First-principles data

## ZrSnP2Cl2, sheet
CHGNet 0.3.0 (machine-learned potential) results
mean in-plane Young's modulus of the sheet: 13.10 N/m

## SiSn (P63mc)
GFN1-xTB (tight binding) results
lowest optical phonon at the zone centre (negative if imaginary): 24.85 cm⁻¹

## ordered LiTa0.5Nb0.5O3 (R-3, No. 148), 6 GPa
DFT (PBEsol) results
electron effective mass: 0.61 electron masses

## MnPt2CoB2 (Cm, No. 8), +1.2% (001) biaxial strain
DFT (PBEsol) results
volume: 10.7 Å³ per atom

## HfSnO4 (P-4m2)
MACE-MPA-0+D3(BJ) (machine-learned potential) results
volume: 11.3 Å³ per atom

## WSeTe (P63mc, No. 186)
rVV10 results
elastic constant C33: 55.95 GPa
elastic constant C44: 16.26 GPa
Poisson's ratio (Hill average): 0.221

## Hf3Mo3C2N4 (P-3m1, No. 164), 5 GPa
DFT (PBE) results
density of states within about 0.4 eV of the Fermi level: 0.437 states/eV per atom

## cubic BaZrO3 (Pm-3m, No. 221), under uniaxial strain of +2.25% in the [001] direction
mBJ results
electron effective mass: 0.61 electron masses